1. SnMo3S6Se2 (P3m1): BEEF-vdW density of states within about 0.4 eV of the Fermi level 0.069 states/eV per atom
2. IrTaSi (Pnma): TASK density of states within about 0.4 eV of the Fermi level 0.223 states/eV per atom
3. Ni5Nb (F-43m), neutral missing Ni atom (6-fold site), 24-atom cell: r²SCAN+rVV10 density of states within about 0.4 eV of the Fermi level 1.027 states/eV per atom
4. Cu2CaSi (P63/mmc), Zn substituting for Cu, 1 in 16: optB88-vdW (remark: doubtful) density of states within about 0.4 eV of the Fermi level 0.338 states/eV per atom
5. Mo8SrC9 (R3m), far pair: PBEsol density of states within about 0.4 eV of the Fermi level 0.474 states/eV per atom
6. OsCs2Cl6 (Fm-3m), neutral missing Os atom, 36-atom cell: MGGAC density of states within about 0.4 eV of the Fermi level 0.538 states/eV per atom, spin polarisation near the Fermi level -0.63 %, net spin moment of the cell 7.997 μB, largest spin moment on one atom 2.108 μB
7. Sn2Ti6ZrSi2 (R3m): HSE06 density of states within about 0.4 eV of the Fermi level 0.637 states/eV per atom
8. Ti2Ta3Ge3 (P63/mcm), neutral Ti vacancy, 32-atom cell: PBEsol density of states within about 0.4 eV of the Fermi level 0.803 states/eV per atom